Calculated properties

* pristine Mo(110), S atom (in C6H5S; bonded to C, and to 3 Mo of the surface) of reacted PhSH (split into C6H5S (on Mo) and H (on Mo)), adsorbed at a surface density of 0.89 × 10¹⁴ per cm²: r2SCAN+rVV10 (remark: other products may be lower) bond length S-C 1.82 Å, shortest bond length S-Mo (to the surface) 2.51 Å, longest bond length S-Mo (to the surface) 2.53 Å, height above the adsorbate-free surface's top heavy atom 1.9 Å
* pristine Rh(111), S atom (bonded to C, and to Rh of the surface) of intact adsorbed COS, adsorbed at a surface density of 1.01 × 10¹⁴ per cm²: r2SCAN+rVV10 (remark: at best metastable, as a reacted form is lower) bond length S-C 1.59 Å, bond length S-Rh (to the surface) 2.31 Å, height above the adsorbate-free surface's top heavy atom 2.4 Å
* amorphous Al2O3 bearing 7.2 OH groups per square nanometer, S atom (in a molecule with no bond to the surface; bonded to 2 C) of intact adsorbed thiophene, adsorbed at a surface density of 0.90 × 10¹⁴ per cm²: r2SCAN+rVV10 (remark: one small patch, and a learned potential made the glass; the surface is metastable, as it has a lower form; a bond of the surface opens) bond length S-C 1.71 Å, height above the adsorbate-free surface's top heavy atom 0.5 Å
* pristine Co(0001), S atom (in C2H5S; bonded to C, and to 3 Co of the surface) of the adsorbed product of the step EtSH → SEt* + H* (EtSH dissociates at a bond to H), adsorbed at a surface density of 1.19 × 10¹⁴ per cm²: r2SCAN+rVV10 (remark: the product may have lower forms) bond length S-C 1.85 Å, shortest bond length S-Co (to the surface) 2.18 Å, longest bond length S-Co (to the surface) 2.27 Å, height above the adsorbate-free surface's top heavy atom 1.7 Å